[transition-state theory on HSE06-D3(BJ)//r2SCAN+rVV10] otherwise H-covered 3C-SiC(001)-2×1, reaction SiH2(g) + CH3* → CH2(SiH3)* (insertion in a surface bond) at a surface Si atom, a neighbouring Si bears H, 1.52 nm² cell (remark: not checked against measurements; a structure isn't fully relaxed): log10 of the number of barrier crossings per second per free site from the gas at 1 Torr, 1100 °C = 1.5, log10 of the number of barrier crossings per second per free site from the gas at 1 Torr, 1350 °C = 1.8, log10 of the number of barrier crossings per second per free site from the gas at 1 Torr, 1600 °C = 2.0
[B3LYP-D4/C-PCM] first transition state in the aqueous cleavage of the Si-Si bond of SiH2-SiH2 in the ring SiH2(SiH2)4 (a cluster model of amorphous silicon) by water, 3 further explicit waters, in pure water, direct path with no adduct; at this point: Si-O forms, Si-Si breaks and 2 H transfers: d(Si–Si) for the bond to the leaving group = 3.004 Å, imaginary frequency magnitude = 507 cm-1, incipient Si–O bond length = 1.754 Å, ∠(incoming group···central atom–leaving group) = 177 deg